Simulation summary

CoMnCrO4 in Imma was studied in r²SCAN+U, where its absolute value of the nuclear quadrupole coupling constant of manganese equals 2.66 MHz, its position of the highest-frequency peak in the manganese NQR spectrum equals 0.773 MHz, its electric field gradient (EFG) V_zz at chromium nuclei equals -2.07 ×10²¹ V/m², its Cr quadrupolar asymmetry parameter η_Q equals 0.75, its absolute value of the nuclear quadrupole coupling constant of chromium equals 7.49 MHz and its position of the highest-frequency peak in the chromium NQR spectrum equals 4.08 MHz.
Bi2S6ScTl3 in C2/m, monoclinic was studied in r²SCAN shifted to the HSE06 gap with spin–orbit coupling, where its zero-frequency electronic refractive index equals 3.43, its optical dielectric constant equals 11.8, its optical constant n at 589 nm equals 4.52, its static electronic birefringence equals 0.046, its birefringence at 589 nm equals 0.125 and its direct absorption onset at α = 1 μm⁻¹ equals 1.67 eV.